Computed values

| Formula | Space group | System | Method | Remark | Result |
|---|---|---|---|---|---|
| GeAs4Te7 | P-3m1 | electrons | r²SCAN + spin-orbit coupling | The undoped crystal's own electrons and holes change the coefficient by 10 μV/K or more up to 10¹⁸ per cm³ at 300 K, up to 10¹⁹ at 600 K and up to 10²⁰ at 900 K, and the second set's often at heavier doping and lower temperature too. Those values, of which some even have their sign reversed, hang on the gap, and on giving electrons and holes the same relaxation time. r2SCAN usually makes a gap too narrow | absolute Seebeck coefficient S(T = 300 K) at doping level N = 1e+19 cm⁻³ -170 uV/K; absolute Seebeck coefficient S(T = 300 K) at doping level N = 1e+21 cm⁻³ -39 uV/K |
| P2 S8 Zn3 | P$\bar{4}$n2, No. 118 | conduction electrons | HSE06 + spin-orbit coupling | - | absolute Seebeck coefficient S(T = 300 K) at doping level N = 1e+21 cm⁻³ -37 uV/K |